{"compound": "tetragonal In8 Pb1 Sn2", "space_group": "I4/mmm", "method": "DFT (r2SCAN)", "density [g/cc]": 7.62, "atomisation energy per atom [eV atom⁻¹]": 2.55, "density of states at the Fermi level [per eV per atom]": 0.46}
{"compound": "hexagonal N2 Ru1 W1", "space_group": "P6₃/mmc", "system": "spin polarisation off", "method": "r2SCAN+rVV10", "mean atomic volume [Å^3/atom]": 9.9}
{"compound": "chalcopyrite InAlAs2", "space_group": "I-42d", "method": "hybrid DFT (HSE06)", "formation energy from the elements [eV atom⁻¹]": -0.48}
{"compound": "rhombohedral Hf6 In1 N4", "space_group": "R3̄m", "system": "spin polarisation off", "method": "DFT (r2SCAN)", "mean atomic volume [Å^3/atom]": 14.5}
{"compound": "trigonal Cu2 Gd1 O4 Y1", "space_group": "P3̄m1", "system": "(101̄0)-oriented surface", "method": "DFT (r2SCAN)", "ionisation energy [eV]": 4.81}
{"compound": "hexagonal perovskite Ba₅Nb₄O₁₅", "method": "r2SCAN with the gap of HSE06, with independent particles", "film extinction coefficient at 193 nm": 1.24, "film refractive index at 193 nm": 2.68}
{"compound": "orthorhombic Ca1 Mo1 O3", "space_group": "Pnma", "system": "double counting: following, kelvin: 600", "method": "r2SCAN+DMFT at 600 K, paramagnetic", "Eg (DMFT, paramagnetic) [eV]": 0.0}
{"compound": "MoS2", "space_group": "P63/mmc", "system": "temperature: 300", "method": "Boltzmann equation in r2SCAN+rVV10", "remark": "relaxed again to a volume 9% larger than its try's", "isotropically averaged lattice contribution to the thermal conductivity at 300 K (vdW-corrected r2SCAN) [W m⁻¹ K⁻¹]": 68.0, "lattice thermal conductivity along the least conductive direction at 300 K (BTE, r2SCAN) [W m⁻¹ K⁻¹]": 4.29, "anisotropy factor κ_lat(max)/κ_lat(min) at T = 300 K from the BTE with the r2SCAN meta-GGA": 23.29, "mean relative phonon linewidth at 300 K (BTE, r2SCAN) [%]": 0.19, "fractional contribution of intermode tunnelling to κph at T = 300 K from the phonon Boltzmann equation in r2SCAN [%]": 0.05, "experimental value": "thermal conductivity 52 W/(m K) (298 K, few-layer)"}
{"compound": "rhombohedral Hg1 Mg2", "space_group": "R3̄m", "method": "DFT (r2SCAN)", "formation energy from the elements [eV atom⁻¹]": -0.10, "experimental value": "Hg1 Mg2 (phase not stated): formation enthalpy -79.9 kJ/mol, or -0.276 eV/atom (298 K, Knudsen effusion mass spectrometry)"}
{"compound": "monoclinic Ba1 In4 Se7", "space_group": "Pc", "method": "HSEsol", "theoretical energy band gap [eV]": 2.10}
{"compound": "rhombohedral Ag3 Li1 S8 Sc4", "space_group": "R3̄m", "method": "DFT (r2SCAN)", "bulk modulus K [GPa]": 76}
{"compound": "rhombohedral Al1 B2 Mo1 O6", "space_group": "R3̄", "system": "temperature: 300", "method": "r2SCAN+U", "remark": "without scattering by spins", "maximum directional κL at 300 K from the r2SCAN+U phonon Boltzmann transport equation [W m⁻¹ K⁻¹]": 35.39, "average lattice thermal conductivity of the isotopically pure crystal at 300 K (BTE, r2SCAN+U) [W m⁻¹ K⁻¹]": 34.61, "κL along a at 300 K (BTE, r2SCAN+U) [W m⁻¹ K⁻¹]": 35.39, "lattice thermal conductivity along the b axis at 300 K (BTE, r2SCAN+U) [W m⁻¹ K⁻¹]": 35.39, "κL along c at 300 K (r2SCAN+U, phonon BTE) [W m⁻¹ K⁻¹]": 27.08}